| compound | space group | system | theory | result |
|---|---|---|---|---|
| Mg3Sb2 | P-3m1 | (0001) in-plane biaxial strain of +1.5% | SevenNet-l3i5+D3(BJ) (machine-learned potential) | energy relative to the unstrained structure 2.896 meV per atom; mean in-plane stress (negative in compression) 1.171 GPa |
| Mg3ZnO4 | P4/mmm | -2.4% biaxial strain in the (001) plane | DFT (PBEsol) | (001) out-of-plane strain 1.877 % |
| LiGa2 | Fm-3m | - | DFT (PBEsol) | C44 10.06 GPa; Drude plasma energy ħω_p averaged over directions 9.363 eV; ρ_0λ averaged over transport directions 7.121 10⁻¹⁶ Ω m²; Voigt-Reuss-Hill Poisson ratio ν_VRH 0.403; polycrystalline P-wave velocity 3.307 km/s; v_t (polycrystal) 1.333 km/s |
| rock salt RbF | - | - | rSCAN | electron effective mass m* 0.47 m0 |